{"formula": "NaMoO₃F", "sg": "P2₁/m, no. 11", "case": "(010) slab, t_film = 7.4 Å", "xc": "DFT (r2SCAN)", "theoretical direct band gap [eV]": 3.574}
{"formula": "Hf₂Pt₉Bi", "sg": "P4/mmm, no. 123", "case": "neutral missing Hf atom (VHf), relative to the pure elements, supercell of 24 atoms", "xc": "DFT (PBEsol)", "E_form [eV]": 4.79}
{"formula": "Cu₂ZnGaTe₄", "sg": "I4̄2m, no. 121", "case": "neutral missing Cu atom (VCu), relative to the pure elements, supercell of 32 atoms", "xc": "r2SCAN+SOC", "remark": "doubtful: it includes the strain energy of another functional's geometry", "E_form [eV]": 0.87}
{"formula": "Au5Ag", "sg": "P-6m2", "case": "Ga substituting for Au (site 3 of 3), 5% Ga", "xc": "hybrid DFT (HSE06)", "remark": "doubtful: the k-mesh, or the interpolation on it, may be too coarse", "DOS near EF (about ±0.4 eV) [states/eV per atom]": 0.278}
{"formula": "InAl₄As₂Sb₃", "sg": "Cm, no. 8", "case": "(010) slab, t_film = 6.4 Å", "xc": "DFT (r2SCAN)", "theoretical band gap Eg [eV]": 0.45}
{"formula": "CoPd3Ni4", "sg": "I4/mmm", "case": "(100) surface, 9.2 Å film", "xc": "DFT (PBEsol)", "surface energy [J m-2]": 2.22}
{"formula": "In2Ga3Al3As8", "sg": "R3m", "xc": "MACE-MPA-0 (machine-learned potential)", "G_VRH [GPa]": 27.87, "polycrystalline Young's modulus (Hill) [GPa]": 73.00, "single-crystal elastic constant C11 [GPa]": 111.3, "single-crystal elastic constant C12 [GPa]": 45.54, "single-crystal elastic constant C13 [GPa]": 35.40, "single-crystal elastic constant C33 [GPa]": 120.3}
{"formula": "Mg₃CdZn₃O₇", "sg": "Cm, no. 8", "case": "neutral missing Zn atom (VZn) (site 2 of 3), 28-atom host supercell", "xc": "vdW-DF2", "total spin magnetic moment of the cell [μB]": 2, "max. atomic spin moment ms [μB]": 0.474}
{"formula": "A15 V₃Al", "case": "Ir atom occupying an Al lattice site (Ir_Al), substitution level 1/8", "xc": "DFT (PBEsol)", "DOS near EF (about ±0.4 eV) [states/eV per atom]": 1.321, "max. atomic spin moment ms [μB]": 0.000}
{"formula": "Cu₃Al₄", "sg": "R3m, no. 160", "xc": "PET-OMat-S (machine-learned potential)", "G_VRH [GPa]": 35.47, "polycrystalline Young's modulus (Hill) [GPa]": 95.74, "single-crystal elastic constant C11 [GPa]": 146.6, "single-crystal elastic constant C12 [GPa]": 81.84, "single-crystal elastic constant C13 [GPa]": 82.66, "single-crystal elastic constant C33 [GPa]": 169.4}
{"formula": "TaW₂Mo₂", "sg": "R3̄m, no. 166", "case": "(0001) slab, t_film = 13.7 Å", "xc": "DFT-LDA", "theoretical band gap Eg [eV]": 0.00}
{"formula": "Ag3Al", "sg": "C2/m", "case": "(100) surface, 8.0 Å film", "xc": "hybrid DFT (HSE06)", "theoretical band gap Eg [eV]": 0.00}
{"formula": "Ta₂Pd", "sg": "P4/nmm, no. 129", "case": "(001) slab, t_film = 9.3 Å", "xc": "EAM (force field)", "surface energy [J m-2]": 2.40}
{"formula": "W₃Pt₁₁", "sg": "Pm, no. 6", "case": "neutral missing W atom (VW) (site 2 of 2), 28-atom supercell, Pt-rich conditions", "xc": "PET-MAD-S 1.6 (machine-learned potential)", "E_form [eV]": 1.18}
{"formula": "FeSn₄", "sg": "P4/mcc, no. 124", "case": "(101) slab, t_film = 6.4 Å", "xc": "DFT (r2SCAN)", "remark": "doubtful: it includes the strain energy of another functional's geometry", "surface energy [J m-2]": 0.46}
{"formula": "Pb3CdSn2Se6", "sg": "P1", "case": "Bi substituting for Pb (site 1 of 3), 1 in 6", "xc": "DFT (r2SCAN)", "remark": "doubtful", "substitutional energy [eV]": 1.26}
{"formula": "Hf4Zr2GaSb2", "sg": "Amm2", "xc": "BEEF-vdW", "cell volume per atom [A^3/atom]": 21.6}
{"formula": "clinopyroxene CaMnSi₂O₆", "xc": "DFT (r2SCAN)", "remark": "not the ground state", "unit-cell parameter a [Å]": 9.944, "b [Å]": 9.107, "c lattice constant [Å]": 5.281}
{"formula": "BaNiGa₂", "sg": "Cmcm, no. 63", "case": "Fe atom occupying a Ni lattice site (FeNi), substitution level 1/8", "xc": "DFT (PBEsol)", "remark": "doubtful", "total spin magnetic moment of the cell [μB]": 1.625}
{"formula": "PdCoNiAuIn₆", "sg": "Pm, no. 6", "xc": "BEEF-vdW", "remark": "doubtful: it includes the strain energy of another functional's geometry", "formation energy [eV per atom]": -0.10}
{"formula": "In₂Ga₂S₅Se", "sg": "C2, no. 5", "case": "neutral missing S atom (VS) (site 2 of 3), 30-atom host supercell", "xc": "optB88-vdW", "theoretical energy separation between the highest filled and lowest empty states [eV]": 0.000}
{"formula": "La₂In", "sg": "Pnma, no. 62", "xc": "DFT (PBEsol)", "cell volume per atom [A^3/atom]": 31.1}
{"formula": "Hf₂TaTiO₈", "sg": "C222, no. 21", "xc": "hybrid DFT (HSE06)", "magnetic moment [μ_B/atom]": 0.08}
{"formula": "Mg₂ZrTi", "case": "(110) thin film, ~8 Å thick", "xc": "DFT (PBEsol)", "unit-cell parameter a [Å]": 4.193, "b [Å]": 9.444, "average nearest-neighbour interatomic distance [Å]": 2.889, "thickness t measured between outermost atomic centres [Å]": 6.610}